Calculations on BiNiO3 (R3c) with DFT-PBE (remark: without LO-TO splitting) yield a highest-frequency Γ mode without LO–TO splitting of 472 1/cm.
With PET-OMat-S (machine-learned potential), we obtain for Ir1 O4 W1 (#113) (remark: without LO-TO splitting) a highest-frequency Γ mode without LO–TO splitting of 705 1/cm.
Measurements on unstrained TiO2 (rutile, P42/mnm) find a highest zone-centre phonon of 24.78 THz (B2g mode, Raman scattering). With Buckingham (force field), we obtain for rutile titania (+1.5% biaxial strain in (001), no Poisson relaxation) (remark: without LO-TO splitting) a highest-frequency Γ mode without LO–TO splitting of 817 1/cm.
Calculations on Al4 As2 P1 Sb1 (#6) with DFT-PBEsol (remark: without LO-TO splitting) yield a highest-frequency Γ mode without LO–TO splitting of 402 1/cm.
With SevenNet-l3i5 (machine-learned potential), we obtain for Ba2 Pb1 Se6 Sn1 (#123) (remark: without LO-TO splitting) a highest-frequency Γ mode without LO–TO splitting of 212 1/cm.
With SevenNet-l3i5 (machine-learned potential), we obtain for MgZnGe2O6 (R3) (remark: without LO-TO splitting) a highest-frequency Γ mode without LO–TO splitting of 659 1/cm.
With PET-OMat-S+D3(BJ) (machine-learned potential), we obtain for C2 In1 Ta1 (#186) (same cell size and shape as InVC<sub>2</sub>) (remark: without LO-TO splitting) a highest-frequency Γ mode without LO–TO splitting of 891 1/cm.
With PBE+D3(BJ), we obtain for TaSe<sub>2</sub> (tantalum diselenide) (#194) (+1.5% biaxial strain in (0001), no Poisson relaxation) (remark: without LO-TO splitting) a highest-frequency Γ mode without LO–TO splitting of 255 1/cm.